First-principles data

amorphous form of InGaZnO$_{4}$, 13 non-hydroxyl O atoms (those within 4 Å of the defect) at interstitial H (charge +1; as a hydroxyl; nearest metals Zn at 2.3 Å, Zn at 2.3 Å, Zn at 2.5 Å, In at 2.6 Å and Ga at 2.9 Å) / r2SCAN meta-GGA (remark: not checked against measurements; a learned potential made the glass; without the cell's charged background, about 0.2 eV higher per unit of positive charge) / site-averaged initial-state O 1s CLBE shift relative to the same sites without the defect: 0.13 eV